Formula & Symmetry & Case & Functional & Remark & Smallest-magnitude principal value of the ¹⁷O hyperfine tensor [MHz] & ¹⁷O HFC principal value A_ii (second largest in magnitude) [MHz] & Oxygen-17 hyperfine interaction tensor eigenvalue farthest from zero [MHz] & Core spin-polarisation contribution to A_iso(¹⁷O) [MHz] \\
\hline
monoclinic HfO2 & P21/c & S on O's site next to Ta on Hf's site, charge -1, spin 1, on the O site with 3 Hf at a mean 2.08 Å, about C1 symmetry, nucleus: O with 3 Hf at 2.13 to 2.18 Å and 1 Ta at 2.19 Å, 2.19 Å from the atom with the most spin & hybrid DFT (HSE06) & - & -0.55 & -4.49 & 4.64 & 1.93 \\
monoclinic ZrO2 & No. 14 & La-Si pair (LaZr–SiZr), charge 0, spin 1/2, about C1 symmetry, nucleus: O with 3 Zr at 2.03 to 2.14 Å, 2.66 Å from the atom with the most spin & hybrid DFT (HSE06) & a lower, rearranged state exists & -1.86 & -1.94 & -21.1 & 5.22 \\